Calculated properties

DFT-r2SCAN predicts that AlTaO4 [P-421m] has a ΔHf of -3.17 eV atom⁻¹.
r2SCAN+rVV10 gives Co₄NdB₄ [P4₂/n] a ΔHf of -0.40 eV atom⁻¹.
DFT-r2SCAN gives NaNO [P-1] a calculated density of 2.54 g/cm3, an energy relative to the most stable decomposition products of 93 meV atom⁻¹ and a crystal binding energy relative to isolated atoms of 3.70 eV atom⁻¹. Experimentally, NaNO (phase not stated) has a density of 2.466 g/cm³ (303 K).
PBEsol, quasi-harmonic to first order gives cubic Sn₂K₂O₃ an average linear thermal expansion coefficient at 300 K (PBEsol) of 34.4 ×10⁻⁶ K⁻¹, a mode-averaged Grüneisen parameter at 300 K calculated with the PBEsol functional of 1.39 and a thermal pressure coefficient αK_T at 300 K (PBEsol) of 2.48 MPa/K.
DFT-PBEsol gives MgOsSi [P4/nmm] a phonon-limited electrical resistivity at 300 K in the lowest-resistivity direction of 16.37 μΩ·cm, an electrical resistivity anisotropy ratio (max/min) of 6.71, a Ziman resistivity ρe-ph at T = 77 K of 3.61 μΩ·cm, a phonon-limited (1/ρ)(dρ/dT) at T = 300 K of 0.37 % per K, an electron momentum relaxation time at 300 K (Drude model) of 18.0 fs and a ħω_p (PBEsol) of 3.45 eV.
DFT-PBEsol gives Al₂CaSrGe₂ [P-6m2] a net magnetization of 0.00 Bohr magnetons per atom.
anisotropic Eliashberg theory in PBEsol predicts that rock-salt InAs [Fm-3m] has a superconducting critical temperature Tc (anisotropic Migdal–Eliashberg) of 7.0 K.
DFT-r2SCAN gives Ba2CaF6 [P-3m1] (remark: without LO-TO splitting) a highest Γ-point phonon frequency of 382 1/cm.